Simulation summary

Calculations on a slab model of the tetragonal ZrO$_{2}$ (101) surface (P42/nmc, free-standing, 5 cation layers) (Miller indices referred to a 3.6 × 3.6 × 5.2 Å cell, NH substituted for O, 4 per 45 Å² surface cell on each side) with r2SCAN on r2SCAN+rVV10 geometries (remark: not checked against measurements; sensitive to the arrangement of H) yield an absolute vacuum-level difference between the two surfaces of 0.01 eV.

Calculations on a freestanding (110)-oriented Hf$_{0.5}$Zr$_{0.5}$O$_{2}$ thin film 8 cation layers thick, cut from the ferroelectric orthorhombic Pca2_1 phase (spontaneous polarization along c, Hf/Zr/Hf/Zr plane sequence, top and bottom surfaces each with 1 HCl added per 37 Å²) with LDA on r2SCAN+rVV10 geometries (remark: not checked against measurements; sensitive to the arrangement of H) yield an absolute vacuum-level difference between the two surfaces of 0.00 eV.

Calculations on a freestanding (100)-oriented HfO$_{2}$ thin film 6 cation layers thick, cut from the ferroelectric orthorhombic Pca2_1 phase (polar axis: c, adsorbed NH$_{3}$: 2 per face, cell area: 25 Å²) with HSE06 on r2SCAN+rVV10 geometries (remark: not checked against measurements; it may have no barrier to the lower form; sensitive to the arrangement of H; only metastable) yield an absolute vacuum-level difference between the two surfaces of 0.00 eV and an ionisation energy change ΔIE from the bare film (bulk band-edge reference, two-face average) of -3.39 eV.

Calculations on a freestanding (101)-oriented rutile TiO$_{2}$ (P42/mnm) film 6 cation layers thick (2×1 lateral supercell (A = 50 Å²), top and bottom surfaces each carrying 2 NH$_{3}$) with r2SCAN+rVV10 (remark: not checked against measurements; sensitive to the arrangement of H) yield an absolute vacuum-level difference between the two surfaces of 0.00 eV and an ionisation energy change ΔIE from the bare film (bulk band-edge reference, two-face average) of -2.26 eV.